First-principles data

Calculations on the Si-containing Σ = 17 (530)[001] symmetrical tilt boundary in BCC W (with 1.14 solute atoms per square nanometre) with r2SCAN (remark: this method missed its lab check) yield a solute segregation energy from its most stable site in bulk W to the most favourable segregation site (negative for exothermic segregation) of -1.32 eV.